Formula & Symmetry & Case & Functional & Remark & Result \\
\hline
InGaZnO$_4$ (IGZO) & P2/m & silicon at the gallium position next to a missing oxygen atom, with its cations ordered, on the O site with 1 Ga + 3 In neighbours at a mean 2.15 Å, net spin 1 μB at charge +2 and 0 μB at charge +1, in a metastable form at charge +1 & HISS & one charge is never the lowest (negative U); the pair isn't bound at some charges; such values missed their lab check & vertical defect-to-conduction-band transition energy, initial charge +1 1.86 eV; vertical luminescence energy for valence-band hole capture, initial defect charge +1 2.19 eV \\
aqueous WO$_2$(OH)-OWO$_2$OH + OH⁻ reaction (W–O cleavage, WO$_3$ cluster model) & - & 3 further explicit waters, etchant at 1 mol/L, hydrolysis & ωB97M-V/SMD//B3LYP-D4 & this method missed its lab check; the metal has fewer neighbors than in many solids, so may react far more easily than its film; the metal may hold too few waters; ωB97M-V's barriers on metals are below measured ones; forms with a further bridge, which can be much lower, were left out & effective activation Gibbs energy at 25 °C (maximum rise above the lowest preceding minimum, reactants included) 50.7 kJ mol⁻¹; log10(k$_{Eyring}$/s⁻¹) per bond at 25 °C with 1 mol/L etchant 3.9 \\
Si$_{0.5}$Ge$_{0.5}$(100)-(2×1) slab with every dimer atom bonded to a single H & - & etch step (*Ge)2(*SiH)GeH + CF3(g) → (*Ge)2(*SiH)Ge• + CHF3(g) (CF3• taking H), 1.22 nm² cell & HSE06-D3(BJ)//r2SCAN+rVV10 with a ωB97M-V cluster correction & not checked against measurements; one random arrangement of the alloy & adsorption energy of the unreacted molecule (negative = exothermic) -0.15 eV; reaction energy from the separated reactants to the separated products -1.63 eV; energy of the adsorbed products relative to the separated reactants, before desorption -1.79 eV; energy of the desorbed gaseous product relative to its adsorbed state 0.16 eV \\
diamond cubic Si & Fd-3m & Co on Si's site, in its lowest form at each charge & DFT-HSE06 & - & defect level E(0/-1) − E$_v$, hydrostatic strain with ΔV/V₀ = -1.5% 0.568 eV; defect level E(0/-1) − E$_v$, hydrostatic strain with ΔV/V₀ = +1.5% 0.556 eV; defect level (0/-1) above E$_v$ with -2% biaxial strain in the (001) plane, in the energetically preferred orientation 0.611 eV; defect level (0/-1) above E$_v$ with +2% biaxial strain in the (001) plane, in the energetically preferred orientation 0.322 eV; thermodynamic transition level (0/-1) relative to the valence band maximum, uniaxial stress along [110] giving -1% strain, energetically preferred orientation 0.479 eV; thermodynamic transition level (0/-1) relative to the valence band maximum, uniaxial stress along [110] giving +1% strain, energetically preferred orientation 0.519 eV \\
baddeleyite-type hafnium dioxide & - & interstitial hydrogen atom next to an oxygen interstitial, charge 0, spin 1/2, about C1 symmetry, nucleus: Hf with 8 O at 2.04 to 2.30 Å, 2.18 Å from the atom with the most spin & DD-PBE0 on HSE06 geometries & this charge is never the stable one; the isotropic part lacks core polarization & isotropic hyperfine coupling constant of ¹⁷⁷Hf -23.4 MHz; dipolar ¹⁷⁷Hf hyperfine coupling constant T (A∥ = a$_{iso}$ + 2T) -0.90 MHz \\
[In(C$_6$H$_4$O$_2$)(H$_2$O)$_4$]+ in aqueous media & - & octahedral, singlet, ligand bound by 2 phenolic O; ligand, in any protonation state: catecholate & B3LYP-D4/C-PCM with no outer waters & - & O-H bond distance (most positive H) 0.974 Å; zero-point energy 484.4 kJ mol⁻¹; number of atoms directly bonded to the indium atom 6 \\
α-Al2O3 & R-3c & Sb on Al's site, charge +1, spin 1/2, about C3 symmetry & PBEsol on HSE06 geometries & this charge is never the stable one & total aluminum spin population 0.01 electrons; total oxygen spin population 0.68 electrons; total antimony spin population 0.31 electrons \\
clean TiN(100) & - & reaction Mo(NtBu)2(NMe2)2 → Mo(NtBu)2(NMe2)* + NMe2* (Mo(NtBu)2(NMe2)2 = bis(tert-butylimido)bis(dimethylamido)molybdenum) at a full inhibitor layer of 3-hexyne (bound by hexyne → C6H9* + ½ H2; 2.8 per nm²), 1.78 nm² cell, gas at 10 Pa & transition-state theory on rev-vdW-DF2//r2SCAN+rVV10 & not checked against measurements; a product has no bond to the surface, and might desorb; an unconfirmed saddle; its electronic state is in doubt; other bonds change too; the inhibitors move aside, over an unknown barrier; the product can fall back, so it assumes a further step that takes 1 s; with estimated vibrations & log10 of the site-normalized net reaction rate in s⁻¹ at 150 °C, with competing channels neglected -29.3; log10 of the site-normalized net reaction rate in s⁻¹ at 250 °C, with competing channels neglected -25.9; log10 of the site-normalized net reaction rate in s⁻¹ at 350 °C, with competing channels neglected -24.7 \\
amorphous gallium zinc oxide with an atomic Ga:Zn ratio of 5:1 & - & O atom (of a hydroxyl; neighbours Ga at 2.08 Å (which has 5 O), Ga at 2.10 Å (5 O), Ga at 2.14 Å (5 O); H at 0.970 Å; 0.97 Å from the defect) at interstitial H (charge +1; as a hydroxyl; nearest metals Ga at 2.5 Å, Ga at 2.5 Å, Zn at 2.5 Å, Zn at 2.5 Å and Ga at 2.6 Å) & LAK ΔSCF on r2SCAN geometries & a learned potential made the glass; includes a lasting rearrangement of the glass; without the cell's charged background, about 0.2 eV higher per unit of positive charge & O 1s chemical shift in binding energy, referenced to the average of all O sites in the defect-free film 1.70 eV \\
water-solvated [CaF(OH)(H$_2$O)$_5$] complex & - & capped trigonal prismatic, singlet & ωB97M-V/SMD//B3LYP-D4 with 12 explicit outer waters & - & total intrinsic atomic orbital (IAO) charge on the outer waters -0.12 e \\
β-Si$_3$N$_4$(0001) with NH$_2$ and NH coverages of 6.0 and 6.0 nm⁻² & - & etch step (*N)2(*NH)Ge(NH2) + HCl(g) → (*N)2(*NH)GeCl + NH3(g) (HCl replacing NH2; Ge in place of the reacting Si atom), 1.50 nm² cell & r2SCAN+rVV10 & - & bond length d_Ge–Cl in the product for the bond formed in the reaction 2.20 Å \\
S in place of one Si atom 0.6 Å below the Co/Si-terminated CoSi(100) surface & - & S relaxes off the site & RPBE on rescaled rev-vdW-DF2 geometries & the same calculation in rev-vdW-DF2 missed its lab check on pure metals & segregation energy E$_{seg}$ with respect to the same type of site at a depth of 4.4 Å (negative if this site is favoured) -1.66 eV \\
ZnO (zinc(II) oxide) & - & rhodium at the zinc position, net spin 1 μB at charge +2 and 2 μB at charge +1 & DFT-HSE06 & such values missed their lab check & lattice relaxation energy in charge state +2, starting from the relaxed structure of charge state +1 0.94 eV; Huang–Rhys factor on the q = +2 potential energy surface, starting from the q = +1 structure 25; accepting-mode phonon energy ħΩ for charge state +2, along the +2/+1 configuration coordinate 33 meV; lattice relaxation energy in charge state +1, starting from the relaxed structure of charge state +2 1.05 eV; Huang–Rhys factor on the q = +1 potential energy surface, starting from the q = +2 structure 28; accepting-mode phonon energy ħΩ for charge state +1, along the +2/+1 configuration coordinate 33 meV \\
Mo$_5$Al$_{22}$ & Fdd2 & - & optB88-vdW//rev-vdW-DF2 & - & enthalpy of formation at 298 K (harmonic approximation) -0.250 eV atom⁻¹ \\
HfZrO$_4$ (HZO) & Pc & tungsten at the hafnium position, net spin 3 μB at charge -1 and 2 μB at charge -2 & DD-r2SCAN & one charge is never the lowest (negative U); the host also self-traps holes; such values missed their lab check & vertical luminescence energy for valence-band hole capture, initial defect charge -2 4.26 eV \\
4H-SiC (P63mc) with P on 2.08% of the Si sites (1.0×10²¹ cm⁻³) & - & periodic array of neutral dopants, site beside 4 C (quasi-cubic), at the undoped r2SCAN lattice, site symmetry 3m, no spin-orbit coupling & TASK on r2SCAN geometries & not checked against measurements; another form is close in energy, and other methods may prefer it & E$_F$ − E$_C$ (undoped host with the same number of electrons in jellium) 0.382 eV \\
[Fe(H$_2$O)$_6$]^3+ + C$_4$H$_5$NO$_4$^2- = [Fe(C$_4$H$_5$NO$_4$)(H$_2$O)$_3$]^+ + 3 H$_2$O (aqueous) & - & ligand, in any protonation state: L-aspartate & ωB97M-V/SMD//B3LYP-D4 with no outer waters & this method missed its lab check; the method's mean absolute error on like measurements is 8.1 log units & lg K for complex formation at 25 °C 34.9; ΔG°_rxn(25 °C) -199.4 kJ mol⁻¹ \\
gas-phase reaction Pt(OAc)2 → Pt(OAc) + OAc & - & - & ωB97M-V//PBE0-D3(BJ) & not checked against measurements & bond dissociation enthalpy, ΔH_298 457.2 kJ mol⁻¹; ΔG$_r$ at 298 K and 1 bar 390 kJ mol⁻¹; ΔG$_r$ at 500 K and 1 bar 344 kJ mol⁻¹; ΔG$_r$ at 700 K and 1 bar 299 kJ mol⁻¹ \\
gas-phase dissociation SiMe(SiH3)⁻ → SiMe + SiH3⁻ & - & - & ωB97M-V//ωB97X-D3(BJ) & not checked against measurements & energy change on dissociation at 0 K 2.38 eV \\
a-InGaZnO (In:Ga:Zn = 3:1:1) & - & Zn atom (bonded to 4 O; 2.07 Å from the defect) at an O vacancy (charge +2; the missing O was bonded to 2 In, 1 Ga and 1 Zn; nearest metals Zn at 2.1 Å, In at 2.5 Å, In at 2.5 Å, Ga at 2.7 Å and In at 3.5 Å) & DFT-r2SCAN & such values missed their lab check; a learned potential made the glass; includes a lasting rearrangement of the glass; the sign means little, as η is near 1 & zinc-67 quadrupolar coupling C_Q -26.0 MHz; asymmetry parameter of the nuclear quadrupole interaction 0.93 \\
Ti-doped polar orthorhombic ZrO$_2$ (Pca2₁) with Ti on 6.25% of cation sites & - & clamped to the polar phase's (111) plane at -3% biaxial strain, in its own lowest orientation, one quasi-random Zr30Ti2O64 cell & DFT-r2SCAN & not checked against measurements & shortest pseudocubic lattice parameter 5.009 Å; intermediate axis length of the pseudocubic unit cell 5.025 Å; longest edge of the pseudocubic cell 5.208 Å \\
atomic F adsorbed on 4H-SiC(0001), with one H on each top Si atom & - & coverage 1.02 per nm² & ωB97M-V//r2SCAN+rVV10 & not checked against measurements; at best metastable, as a reacted form is lower in r2SCAN+rVV10; a bond of the surface opens & E$_{ads}$ (negative for stable adsorption) -1.86 eV; adsorption energy with respect to 1/2 F$_2$(g) -1.04 eV \\
gas-phase formation of ZrCl$_3$I and AlClI$_2$ from ZrCl$_4$ and AlI$_3$ via ligand exchange & - & - & collision-limit rate theory on CCSD(T)//ωB97X-D3(BJ) & not checked against measurements; no saddle was found, and the real rate may be far lower & log10 of an upper bound on the high-pressure-limit rate coefficient in cm³ molecule⁻¹ s⁻¹ at 100 °C -9.8; log10 of an upper bound on the high-pressure-limit rate coefficient in cm³ molecule⁻¹ s⁻¹ at 200 °C -9.7; log10 of an upper bound on the high-pressure-limit rate coefficient in cm³ molecule⁻¹ s⁻¹ at 300 °C -9.7; log10 of an upper bound on the high-pressure-limit rate coefficient in cm³ molecule⁻¹ s⁻¹ at 400 °C -9.7 \\
W (110), bare & - & MoCl5 adsorbed on a full inhibitor layer of p-toluidine (bound by toluidine → C7H8N* + ½ H2; 2.0 per nm²), less one molecule per cell,, 1.48 nm² cell & r2SCAN+rVV10 & not checked against measurements & molecular ΔE$_{ads}$ (negative for binding) -7.66 eV \\